gaseous TeOCl2⁻ (doublet, anion of: dichlorooxotellurium) was studied in ωB97X-D3(BJ), where its internuclear separation R(Te–O) equals 1.798 Å, its distance from central Te to ligand Cl equals 2.566 Å, its chlorine–tellurium–chlorine angle equals 168 deg and its θ(Cl–Te–O) equals 96 deg. An O atom (neighbours Ga at 1.79 Å (which has 4 O), Zn at 1.97 Å (4 O), Zn at 1.97 Å (5 O); 2.46 Å from the defect) at interstitial H (charge 0; as H on metal; nearest metals Ga at 1.8 Å, Ga at 2.5 Å, Zn at 2.7 Å, Zn at 3.1 Å and Zn at 3.3 Å) in amorphous In-Ga-Zn-O (In:Ga:Zn = 1:3:6) was studied in HSE06 on r²SCAN geometries (remark: a learned potential made the glass; this form is never the stable one in HSE06), where its s-projected atomic spin population (PAW sphere) equals 0.002 electrons and its p contribution to the atom's net spin in its projector augmented-wave (PAW) sphere equals 0.055 electrons. Within rev-vdW-DF2//r²SCAN+rVV10, the reaction OH* + CF3COOH → O2CCF3* + H2O on amorphous HfO2 with 6.7 OH per nm² (1.19 nm² cell) (remark: not checked against measurements; one patch of a glass that a learned potential made) is found to have a reaction energy from the separated reactants to the adsorbed products of -1.39 eV, a reaction energy between isolated reactants and isolated products of -0.78 eV and a product desorption energy of 0.61 eV. Within ωB97X-D3(BJ), gaseous AlH(NEtMe) (name: (ethylmethylamido)hydridoaluminium) is found to have a distance from central Al to ligand H of 1.609 Å, an internuclear separation R(Al–N) of 1.787 Å and a θ(H–Al–N) of 113 deg. Be on B's site in cubic BAs (F-43m) (charge -1, no free-carrier scattering, 1e20 defects/cm³) was studied in r²SCAN + T-matrix and Boltzmann transport (remark: this method missed its lab check on dopants that give free carriers), where its relative reduction in κ_ph (300 K) equals 79 % and its Δ(1/κ) at 300 K equals 2.6 m K/kW. Within RPBE//rev-vdW-DF2, the reaction W(CH3)Cl4* + H* → WCl4* + CH4* on the W(110) surface (remark: this method puts whole depositions too far uphill) is found to have an energy of reaction with all species adsorbed separately of -0.02 eV. Within ωB97X-D3(BJ), gaseous SiO⁺ (doublet, cation of: silicon monoxide) is found to have an energy of zero-point vibrations of 0.071 eV and an ω_harm of 1142 1/cm. the aqueous Ga(OH)2(H2O)-PH2 + HCl reaction (Ga–P cleavage, GaP cluster model) (pathway with the new ligand coordinating to the metal first, 3 additional explicit waters, preformed etchant complex at 1 mol/L) was studied in r²SCAN-D4/SMD//B3LYP-D4 (remark: this method missed its lab check; includes the metal's uptake of water; the metal may hold too few waters), where its reactant-complex free energy at 25 °C, referenced to the free reactants equals -29.5 kJ mol⁻¹, its free energy of intermediate 1 (bond not yet cleaved, new ligand other than water bound to the metal) at 25 °C with respect to the separated reactants equals -54.9 kJ mol⁻¹, its Gibbs free energy change from the isolated reactants to the second transition state (involving 3 H transfers) at 25 °C equals 1.0 kJ mol⁻¹, its ΔG(IM2) relative to isolated reactants (bond unbroken, new metal-bound group other than H₂O, T = 25 °C) equals -34.7 kJ mol⁻¹ and its free energy of the product complex with respect to the isolated reactants at 25 °C equals -45.3 kJ mol⁻¹. The reaction [C6H6N]* + RuCp2 → C5H5* + [C6H6N]Ru(C5H5) (RuCp2 = bis(cyclopentadienyl)ruthenium) at a full inhibitor layer of aniline (bound by aniline → C6H6N* + ½ H2; 5.4 per nm²) on bare Cu(111) surface (lateral cell area: 1.48 nm²) was studied in rev-vdW-DF2//r²SCAN+rVV10 (remark: not checked against measurements; a higher saddle may lie on the way; a surface atom is drawn up, over an unknown barrier; an inhibitor lifts off the surface, over an unknown barrier; from a constrained structure, not a true saddle; includes a rearrangement of the surface; the products lie above the transition state; the top may be a constrained point on the way into the layer), where its ΔE‡ relative to the separated reactants equals 3.00 eV. Intact adsorbed Si2H6 on Mo(110), with half a layer of O in threefold hollows (2×1) (coverage 0.89 per nm²) was studied in r²SCAN on r²SCAN+rVV10 geometries (remark: partly dissociated, with a bond stretched by over 18%), where its surface work function in the presence of the adsorbate equals 5.07 eV. an antiparallel bilayer of CdI2-type ZnCl2 on H-MoTe2 with its upper layer shifted 1/6 of the cell's long diagonal from AbA AcB stacking (sites lettered from the bottom, anions in capitals, strained to a common lattice, AbA BaC is at 1/3) was studied in r²SCAN+rVV10 (remark: not checked against measurements), where its total energy referenced to the AbA BaC-stacked structure equals 34.33 meV per unit cell, its interlayer separation measured between the facing planes of atoms equals 3.742 Å and its change in electrostatic potential from the bottom vacuum to the top vacuum equals 97.7 mV. Within PBEsol + Landauer transport, the Σ11 (113) symmetric tilt grain boundary about the [1-10] axis in fluorite CoSi2, with Cl substituting for Co (1.07 at/nm² of solute) (remark: the same calculation in r2SCAN missed its lab check on pure metals' clean boundaries) is found to have an additional specific resistance due to the solute of 0.27 fΩ m², an area-specific resistance of 2.12 fΩ m², a mean probability of electron backscattering at the interface of 63.3 % and an areal Landauer conductance of 0.2978 ×10¹⁵ S/m².